formula; symmetry; theory; density of states within about 0.4 eV of the Fermi level [states/eV per atom]
Y3IrNi2Al3; P-62m; hybrid DFT (HSE06); 0.578